First-principles data

ScZn2 (space group P63/mmc), (10-10) surface, 13.5 Å film
functional: DFT (PBEsol)
calculated band gap: 0.00 eV

ErGa4V2 (space group I4/mmm)
functional: HISS
calculated band gap: 0.00 eV

BPt2Rh (space group Pmmn)
functional: HSE12s
calculated band gap: 0.00 eV

CuMgP(11-20) surface (space group P63mc), film thickness 5.9 Å
functional: HSE12s
remark: doubtful: the cells may differ in a second way, such as a distortion that only some of them made, so their differences needn't come from the stated change
calculated band gap: 1.98 eV

LiNa3O4 (space group Amm2)
functional: DD-r²SCANH
calculated band gap: 6.85 eV

CuSr2(010) surface (space group Pnma), film thickness 8.6 Å
functional: HISS
calculated band gap: 0.00 eV

NiSiP2 (space group P3m1), (11-20) surface, 6.9 Å film
functional: HSE03
calculated band gap: 0.00 eV

Pb4Se3Te(100) surface (space group Imm2), film thickness 9.3 Å
functional: HISS+SOC
calculated band gap: 0.41 eV

CoNi(10-11) surface (space group P-3m1), film thickness 4.1 Å
functional: HSE06 hybrid DFT
calculated band gap: 0.00 eV

Bi2Ti(101) surface (space group I4/mcm), film thickness 8.9 Å
functional: MVS
calculated band gap: 0.00 eV

Sc2PdSi2, (100) film, about 13 Å thick (on the ordered crystal's own axes), with Zr for the outermost Sc
functional: HSE06 hybrid DFT
calculated band gap: 0.00 eV

Al2Mg2Zn3 (space group C2/m)
functional: PBEsol+D3(BJ)
calculated band gap: 0.00 eV

Br2HLa (space group P63/mmc), freestanding sheet, 3-layer
functional: HSE06+D3
calculated band gap: 5.07 eV

PtCu2Al (space group I-4m2)
functional: HISS
calculated band gap: 0.00 eV

Pd2InGa (space group P63/mmc), (10-10) surface, 10.8 Å film
functional: HSE06 hybrid DFT
calculated band gap: 0.00 eV

AgAl2SiSr(100) surface (space group Imm2), film thickness 4.2 Å
functional: DFT (PBEsol)
calculated band gap: 0.00 eV

MgScRhPt (space group F-43m), (110) surface, 8.9 Å film
functional: r2SCAN meta-GGA
calculated band gap: 0.00 eV

Ti2Al (space group P63/mmc)
functional: HSE12s
calculated band gap: 0.00 eV

AgPtZr4(110) surface (space group P4/mmm), film thickness 9.4 Å
functional: r²SCAN+SOC
calculated band gap: 0.00 eV

InKTe2 (space group I-42d)
functional: HSE06 hybrid DFT
calculated band gap: 2.03 eV

La3Pt2Si4 (space group C2/m)
functional: HSE06 hybrid DFT
calculated band gap: 0.00 eV

CuSn2(311) surface (space group Fm-3m), film thickness 9.6 Å
functional: HSE06 hybrid DFT
calculated band gap: 0.00 eV

MgCu4P2 (space group P42/mnm), (001) surface, 7.4 Å film
functional: HSE06 hybrid DFT
calculated band gap: 0.00 eV

HfS3Se3Sn2 (space group R3), freestanding sheet, 2-layer
functional: HSEsol
calculated band gap: 1.00 eV